Calculated properties

Task: estimate the HSE06 result for CaSbO₄ (No. 2).
Answer: formation energy -1.89 eV per atom

Task: estimate the HSE06 result for beta-MoGe₂ (No. 139) (remark: doubtful: it includes the strain energy of another functional's geometry).
Answer: formation energy -0.18 eV per atom

Task: estimate the r2SCAN result for MnFe₂Co₉ (No. 123).
Answer: formation energy -0.01 eV per atom

Task: estimate the PBEsol result for Ni₃Sn₂In (No. 63).
Answer: formation energy -0.24 eV per atom

Task: estimate the OFR2 result for Co₃PdPtNi₃ (No. 69) (remark: doubtful: it includes the strain energy of another functional's geometry).
Answer: formation energy 0.00 eV per atom

Task: estimate the r2SCAN+D3(BJ)-ATM+SOC result for Hf₂TiMoN₂ (No. 38).
Answer: formation energy -1.18 eV per atom

Task: estimate the LDA result for InGaO2 (R-3m) (remark: doubtful: it includes the strain energy of another functional's geometry).
Answer: formation energy -1.68 eV per atom

Q: What does PBEsol give for Mg₅Rh₆Cu (No. 71)?
A: The formation energy is -0.28 eV per atom.

Task: estimate the OFR2 result for ScRu₂Ge₂ (No. 139) (remark: doubtful: it includes the strain energy of another functional's geometry).
Answer: formation energy -0.49 eV per atom

Task: estimate the LDA result for MgZrPd₂ (No. 123) (remark: doubtful: it includes the strain energy of another functional's geometry).
Answer: formation energy -0.66 eV per atom

Task: estimate the PET-OMAD-S (machine-learned potential) result for Pd2AgCuIn (R3m).
Answer: formation energy 0.01 eV per atom

Q: What does r2SCAN give for Ag12Sn2BiSb (I4/mmm)?
A: The formation energy is 0.05 eV per atom.